Simulation summary

Crystal, Space group, Case, Theory, Remark, Result
Sr3Ca3SnS8, "R-3m, rhombohedral", -, r2SCAN, without LO-TO splitting, top zone-centre optical mode 274 cm-1
BeCd2ZnTe4, "R3m, rhombohedral", -, SOGGA, -, average volume per atom 29.1 A^3/atom
Nb4Rh4Sn3Sb, P-43m, -1% biaxial strain in the (111) plane, PET-OMat-S (machine-learned potential), -, average volume per atom 19.7 A^3/atom
In8Bi7P, "F-43m, cubic", -, PBEsol, -, VRH shear modulus G 12.03 GPa; aggregate Young's modulus Y (VRH) 32.63 GPa; elastic modulus C11 49.14 GPa; elastic modulus C12 31.90 GPa; elastic modulus C44 15.05 GPa; max. Γ phonon freq. (computed cell) 248.0 cm-1
ordered Sc0.75Al0.25N, "Pm-3m, cubic", at p = 6 GPa, HSE06, -, average volume per atom 10.5 A^3/atom
BaAl2Se4, "I4/m, tetragonal", -, PBEsol, without LO-TO splitting, top zone-centre optical mode 429 cm-1
ordered Ba0.5Ca0.5Cu2Si2N, "Cmmm, orthorhombic", -, HSE12, -, calculated E_gap 0.00 eV
NaAgO2, "C2/c, monoclinic", -, HSEsol+SOC, -, electron effective mass m* 1.20 m_e
As4Te3, R-3m, -, r2SCAN, -, formation enthalpy 0.06 eV per atom
TiZn2, "P-3m1, trigonal", -, WC, -, formation enthalpy -0.16 eV per atom
Sc4In2AlN7, "R3m, rhombohedral", -, r2SCAN+D3(BJ)-ATM, -, average volume per atom 11.2 A^3/atom
NbVS5, Pnma, -, PBEsol, -, D_calc 2.392 g cm⁻³; nearest-neighbor distance averaged over all atoms 2.175 Å; unit-cell edge length a 14.66 Å; b 6.762 Å; cell parameter along the c axis 8.518 Å; first-shell ⟨d⟩ at the S site 2.209 Å
AlB3P2As2, "P3m1, trigonal", "biaxial ε_∥ = -1%, (0001) plane", LDA, -, average volume per atom 13.9 A^3/atom
SrAl2As2, "P63/mmc, hexagonal", -, PET-OMAD-S (machine-learned potential), -, average volume per atom 24.4 A^3/atom
TaHfSe4, P2/m, -, r2SCAN+D3(BJ), -, unit-cell edge length a 6.223 Å; b 3.602 Å; cell parameter along the c axis 6.268 Å; D_calc 7.983 g cm⁻³; nearest-neighbor distance averaged over all atoms 2.609 Å; average bond length from Hf to its 6 closest atoms 2.651 Å
YCu2Pb, Fm-3m, -, PET-OMAD-S (machine-learned potential), without LO-TO splitting, top zone-centre optical mode 167 cm-1
SnHf2S2Se4, "C2, monoclinic", -, r2SCAN+D3(BJ), -, D_calc 6.305 g cm⁻³; nearest-neighbor distance averaged over all atoms 2.604 Å; unit-cell edge length a 6.454 Å; b 11.26 Å; cell parameter along the c axis 6.202 Å; conventional unit cell angle β 90.02 °
SrMg3Ag2, P6/mmm, -, r2SCAN, -, average volume per atom 24.2 A^3/atom
TiNb5In2, I4/mmm, -, r2SCAN, -, density of electronic states g(E) within roughly 0.2 eV on either side of the Fermi level 0.643 states/eV per atom
K4AuHCl2, P2/m, -, HSE06, -, average volume per atom 32.4 A^3/atom
La2PtNiB2N2, "P-4m2, tetragonal", -, PBEsol, -, average volume per atom 13.4 A^3/atom
ordered KLi2P0.5Sb0.5, "Pmm2, orthorhombic", -, HISS+SOC, -, lowest zone-centre optic mode frequency (negative when imaginary) 60.67 cm-1
FePdPt2, "P4/mmm, tetragonal", -, HSE06, doubtful, spin polarization near the Fermi level -33.33 %
ordered CdS0.5Se0.5, "P3m1, trigonal", -, r2SCAN, -, calculated lowest direct band-gap energy E_dir 1.202 eV